First-principles data

Crystal & Space group & Case & Method & Remark & Surface energy [J/m2] \\
\hline
Cd$_4$ZnTe$_5$(130) surface & No. 82 & - & r2SCAN & - & 0.37 \\
ZnSiBi2 & I-42d & (110) surface & r2SCAN+rVV10 & - & 0.58 \\
ScTe$_5$(011) surface & No. 2 & - & r2SCAN & may be polar & 0.18 \\
CsLiZnS$_2$(001) surface & No. 119 & - & r2SCAN+rVV10 & - & 0.43 \\
double perovskite Sr$_2$CaWO$_6$(11-1) surface & No. 14 & - & r2SCAN & - & 1.13 \\
Fe$_6$IrSi(113) surface & No. 123 & - & r2SCAN & - & 2.28 \\
Cu2HgSnTe2Se2 & C2 & (001) surface & r2SCAN+rVV10 & - & 0.47 \\
Fe13Si2 & P-1 & (101) surface & r2SCAN & - & 2.35 \\